Q: What does r2SCAN+rVV10 give for SnH₆C₂P₂O₆ [R3̄]?
A: The magnetization M is 0.0 μB per atom.